DFT results

formula & space group & case & functional & electronic density of states near the Fermi level (within about 0.4 eV) [states/eV per atom] \\
\hline
Hf2TiNb3N6 & P3m1 & O at the N position (O_N) (site 3 of 6), 4.17% O-doped & DFT-r2SCAN & 0.299 \\
HfNbCN & P4/mmm & neutral N vacancy defect (Vac_N), supercell of 32 atoms & DFT-PBE & 0.365 \\
Ge2SbGaTe5 & P3m1 & - & DFT-PBEsol & 0.338 \\
BAlSb2 & R3m & - & PBE+D3(BJ) & 0.077 \\